Computed values

formula; space group; case; theory; remark; formation energy E_f [eV]
ScZnAlO4; R3m; neutral O vacancy (next to 1 Al and 3 Sc), under -3% of biaxial strain in the (0001) plane (on the ordered crystal's own axes), 28-atom cell, from the pure elements; r2SCAN+D3(BJ)-ATM; -; 7.26
lanthanum polyphosphate (LaP3O9); C222_1; neutral vacancy on the oxygen sublattice (site 4 of 5), 26-atom cell, μi = μi(pure element); MACE-MPA-0 (machine-learned potential); -; 4.54
HfPt2Se6; P-3m1; neutral vacancy on the platinum sublattice, 36-atom cell, μi = μi(pure element); DFT (PBE); doubtful: it includes the strain energy of another functional's geometry; 2.94
ordered In0.6Ga0.4As0.6Sb0.4; Cm; neutral arsenic-on-indium antisite (next to 1 As and 3 Sb), 30-atom cell, μi = μi(pure element); DFT (PBEsol); -; 1.06
ordered Mg0.5Zn0.5O; P4/mmm; neutral vacancy on the zinc sublattice, 32-atom cell, μi = μi(pure element); WC; doubtful: it includes the strain energy of another functional's geometry; 4.55
LiPd; P-6m2; neutral vacancy on the lithium sublattice, 36-atom cell, Li-rich growth conditions; PET-MAD-S 1.6 (machine-learned potential); -; 1.36
B2 cobalt monoaluminide; Pm-3m; neutral vacancy on the cobalt sublattice, 32-atom cell, Al-rich growth conditions; revTPSS; doubtful: it includes the strain energy of another functional's geometry; 0.37
InGa3Al2N6; P3m1; neutral vacancy on the nitrogen sublattice (site 1 of 6), 36-atom cell, μi = μi(pure element); DFT (PBE); -; 3.41
palladium diselenide (PdSe2); Pa-3; neutral vacancy on the palladium sublattice, 24-atom cell, Se-rich growth conditions; DFT (PBEsol); doubtful: it includes the strain energy of another functional's geometry; 0.14
ordered In0.5Ga0.5As0.5Sb0.5; Pm; neutral vacancy on the arsenic sublattice (next to 3 Ga and 1 In), 32-atom cell, μi = μi(pure element); DFT (PBEsol); doubtful: it includes the strain energy of another functional's geometry; 2.40
niobium gallium carbide (Nb2GaC); P6_3/mmc; neutral hydrogen interstitial, 32-atom cell, μi = μi(pure element); DFT-LDA; -; 0.02
ordered Hf0.5Zr0.5C; R-3m; neutral vacancy on the zirconium sublattice, 28-atom cell, μi = μi(pure element); PET-MAD-S 1.6 (machine-learned potential); -; 8.98